## cubic TaMoNiAl (F-43m), (110) face, thickness t = 10.8 Å
r²SCAN results
mean nearest-neighbour distance: 2.597 Å
z_max − z_min of the slab's atomic positions: 8.839 Å
min. internuclear distance: 2.516 Å

## cubic TiRuFeGe (F-43m), (110) face, thickness t = 10.4 Å
r²SCAN results
remark: doubtful: the cells may be in different spin or electronic states, so their differences needn't come from the stated change
mean nearest-neighbour distance: 2.492 Å
min. internuclear distance: 2.396 Å

## PdNi7 (R-3m), (11-20) surface, 6.3 Å film
PBEsol results
mean nearest-neighbour distance: 2.373 Å
z_max − z_min of the slab's atomic positions: 5.556 Å
min. internuclear distance: 2.327 Å

## monoclinic Hf5C4N (C2/m), (100) face, thickness t = 14.1 Å
r²SCAN results
mean nearest-neighbour distance: 2.203 Å
z_max − z_min of the slab's atomic positions: 12.74 Å
min. internuclear distance: 2.079 Å

## monoclinic PdSnSe4 (P2/m), 2D sheet, 3-layer
r2SCAN+D3(BJ) results
mean nearest-neighbour distance: 2.555 Å
vertical height h between the lowest and highest atoms: 14.31 Å
mean interlayer distance: 5.652 Å

## orthorhombic Zr2Ti3C5 (Immm), (010) face, thickness t = 8.9 Å
r²SCAN results
mean nearest-neighbour distance: 2.183 Å
z_max − z_min of the slab's atomic positions: 6.836 Å
min. internuclear distance: 2.069 Å

## TaPt2Si3, (010)-oriented film, thickness ≈ 9 Å, indices referred to the ordered cell, V substituted for the outermost Ta
PBEsol results
mean nearest-neighbour distance: 2.403 Å
vertical height h between the lowest and highest atoms: 7.258 Å
distance from a substituted site to the nearest host atom in the film: 2.394 Å

## YAg2In, (110) film, about 10 Å thick, with Cu for the outermost Ag
PBEsol results
mean nearest-neighbour distance: 2.816 Å
vertical height h between the lowest and highest atoms: 7.585 Å
distance from a substituted site to the nearest host atom in the film: 2.709 Å

## ZrMo4, (100)-oriented film, around 7 Å thick, {210} surface in the parent cubic setting, substitutional Nb on the outermost Mo sites
PBEsol results
mean nearest-neighbour distance: 2.631 Å
vertical height h between the lowest and highest atoms: 5.995 Å
distance from a substituted site to the nearest host atom in the film: 2.544 Å

## Cr3N2 (R-3c), (0001) surface, 4.7 Å film
r²SCAN results
mean nearest-neighbour distance: 1.827 Å
z_max − z_min of the slab's atomic positions: 4.227 Å
min. internuclear distance: 1.805 Å

## orthorhombic Pt6Cu5Al (Cmmm), (010) face, thickness t = 11.7 Å
r²SCAN results
mean nearest-neighbour distance: 2.581 Å
z_max − z_min of the slab's atomic positions: 10.04 Å
min. internuclear distance: 2.546 Å

## tetragonal InBN2 (I-42d), (110) face, thickness t = 9.5 Å
HSE06 results
mean nearest-neighbour distance: 1.695 Å
z_max − z_min of the slab's atomic positions: 8.507 Å
min. internuclear distance: 1.456 Å